Crystal & Space group & Case & Method & Remark & ΔE$_{sub}$ [eV] \\
\hline
VWN2 & Pmm2 & Ti substituting for V, 1 in 8 & r2SCAN meta-GGA & - & -1.45 \\
HfTaAlC & P-3m1 & N substituting for C (next to 6 Ta), 1 in 8 & DFT (PBE) & doubtful & -0.37 \\
tetragonal SrAl$_4$ intermetallic & I4/mmm, tetragonal & substitutional indium impurity at the aluminum site (4-fold site), 1 out of 20 & DFT (PBE) & doubtful: it includes the strain energy of another functional's geometry & 0.07 \\
In2GaAlO6 & P-6m2 & Hg substituting for In, 1 in 6 & MACE-MPA-0 (machine-learned potential) & - & 4.19 \\
D022 Al$_3$Nb & - & substitutional zirconium impurity at the niobium site, 1 out of 9 & DFT-LDA & - & -0.07 \\
Al5As3Sb2 & C2 & Se substituting for Sb, 1 in 6 & PBE+D3 & doubtful: it includes the strain energy of another functional's geometry & -0.37 \\
Pb5SSe2Te2 & Cm & Sb substituting for Te (site 1 of 2), 1 in 6 & DFT (PBE) & doubtful: it includes the strain energy of another functional's geometry & 1.51 \\
M'-type O$_4$TaY & - & substitutional lutetium impurity at the yttrium site, 1 out of 4 & PET-OMat-S (machine-learned potential) & - & -0.06 \\
cubic Be$_2$MnCo intermetallic & Fm$\bar{3}$m, cubic & substitutional aluminum impurity at the cobalt site, 1 out of 8 & PET-OMat-S (machine-learned potential) & - & 0.58 \\
orthorhombic scandium aluminum nitride Sc$_2$AlN$_3$ & Cmc2$_1$, orthorhombic & substitutional boron impurity at the aluminum site, 1 out of 6 & DFT (PBEsol) & - & 1.93 \\
trigonal MoSeTe$_3$W & P3m1, trigonal & substitutional bismuth impurity at the selenium site, 1 out of 4 & rev-vdW-DF2 & doubtful & 2.16 \\
trigonal Ge$_3$Si$_2$Sn & P3m1, trigonal & substitutional aluminum impurity at the tin site, 1 out of 4 & SevenNet-0 (machine-learned potential) & - & -0.43 \\
orthorhombic ordered Zr$_{0.5}$Ti$_{0.5}$Si$_2$ & Amm2, orthorhombic & substitutional aluminum impurity at the silicon site (site 4 of 4), 1 out of 20 & MACE-MPA-0 (machine-learned potential) & - & 0.24 \\
TaNb5As3P3 & C2 & Se substituting for P (next to 6 Nb), 1 in 9 & DFT (PBE) & doubtful: it includes the strain energy of another functional's geometry & 0.55 \\
GeSiO4 & Cmmm & In substituting for Si, 1 in 4 & DFT-LDA & doubtful: it includes the strain energy of another functional's geometry & 6.48 \\
2H-AsGa & - & substitutional aluminum impurity at the gallium site, 1 out of 24 & DFT-LDA & doubtful: it includes the strain energy of another functional's geometry & -0.32 \\
rhombohedral AsGaInP & R3m, rhombohedral & substitutional tellurium impurity at the arsenic site (next to 4 Ga), 1 out of 8 & r2SCAN meta-GGA & doubtful & 0.86 \\
GaAlN2 & Pmc21 & Ge substituting for Ga, 1 in 8 & MACE-MPA-0 (machine-learned potential) & - & 0.94 \\
WMo3S8 & Pmm2 & P substituting for S (site 3 of 4), 1 in 16 & r2SCAN+D3(BJ)-ATM+SOC & doubtful: it includes the strain energy of another functional's geometry & 1.93 \\
tetragonal titanium vanadium nitride Ti$_2$VN$_3$ & I4/mmm, tetragonal & substitutional cobalt impurity at the vanadium site, 1 out of 5 & BLYP & doubtful: it includes the strain energy of another functional's geometry & 2.76 \\
triclinic MoAl$_5$ intermetallic & P$\bar{1}$, triclinic & substitutional zinc impurity at the aluminum site (next to 9 Al and 3 Mo), 1 out of 30 & PET-OMat-S (machine-learned potential) & - & 0.40 \\
willemite-II N$_4$Si$_3$ & - & substitutional germanium impurity at the silicon site, 1 out of 12 & PET-OMat-S (machine-learned potential) & - & 2.39 \\
monoclinic titanium platinum silicide TiPt$_3$Si$_4$ & Pm, monoclinic & substitutional germanium impurity at the silicon site (site 2 of 4), 1 out of 16 & WC & doubtful: it includes the strain energy of another functional's geometry & 0.35 \\
monoclinic cesium silver bromide CsAgBr$_2$ & P2$_1$/m, monoclinic & substitutional sulfur impurity at the bromine site (4-fold site), 1 out of 16 & PET-OMat-S (machine-learned potential) & - & 1.44 \\
tetragonal lanthanum magnesium silicide LaMg$_4$Si$_3$ & P4/mmm, tetragonal & substitutional bismuth impurity at the silicon site (8-fold site), 1 out of 12 & PET-OMat-S (machine-learned potential) & - & 0.62 \\
Ge2Si & P3m1 & Ga substituting for Si (site 1 of 2), under +4.5% of biaxial strain in the (0001) plane ({111} on the underlying cubic axes), 1 in 8 & DFT-LDA & doubtful: it includes the strain energy of another functional's geometry & 0.13 \\
rhombohedral Ge$_2$PbSi & R3m, rhombohedral & substitutional antimony impurity at the germanium site (next to 1 Pb and 3 Si), 1 out of 14 & PET-OMat-S (machine-learned potential) & - & 0.17 \\
monoclinic AsCd$_2$P$_3$Sn$_2$ & C2, monoclinic & substitutional aluminum impurity at the cadmium site, 1 out of 8 & r2SCAN+rVV10 & doubtful: it includes the strain energy of another functional's geometry & -0.07 \\
cubic magnesium nickel boride Mg$_3$Ni$_{20}$B$_6$ & Fm$\bar{3}$m, cubic & substitutional cobalt impurity at the nickel site (14-fold site), 1 out of 20 & DFT-LDA & doubtful: it includes the strain energy of another functional's geometry & 0.39 \\
gallium phosphide GaP & - & substitutional arsenic impurity at the phosphorus site, 1 out of 16 & DFT (PBEsol) & - & 0.23 \\
Ta3Al5 & P4/mmm & In substituting for Al (next to 8 Al and 4 Ta), 1 in 20 & DFT (PBE) & doubtful: it includes the strain energy of another functional's geometry & 0.90 \\
trigonal Al$_6$As$_5$Sb & P3m1, trigonal & substitutional tellurium impurity at the arsenic site (site 2 of 5), 1 out of 20 & r2SCAN+D3(BJ) & doubtful: it includes the strain energy of another functional's geometry & 1.40 \\